Crystal, Symmetry, Functional, Result
Na4TeO5, I4, r²SCAN+rVV10, formation energy -1.70 eV/atom
LaMg3Sb3, P63/mmc, r²SCAN+rVV10, volume 30.9 Å³/atom
RbCuZnS2, I4/m, r2SCAN, formation energy -0.87 eV/atom
TaRuP, Pnma, PBE, theoretical band gap 0.00 eV
CsKPdAs2, Cmcm, HSEsol, theoretical band gap 1.49 eV
KNa3HgTe3, Pmm2, r2SCAN, volume 34.2 Å³/atom
MoMnP, Pnma, r2SCAN, largest atomic moment 2.31 μB; magnetisation 0.00 T; size of the spin polarisation at Fermi level 0.0 %; lead of parallel spins over the best other order -78.1 meV per magnetic atom
Rh4CuAl3, Im-3m, r2SCAN, formation energy -0.90 eV/atom
LaBiO2Te, Cmcm, r²SCAN+D4, volume 21.1 Å³/atom
NbIBr2Cl, Immm, HSE06, theoretical least direct gap 1.60 eV
TlTaS3, Pnma, r2SCAN, bulk modulus 34 GPa
Ga4AlAs5, I-4, r2SCAN, density 4.96 g/cm³; energy above competing phases 2 meV/atom; cohesive energy 3.42 eV/atom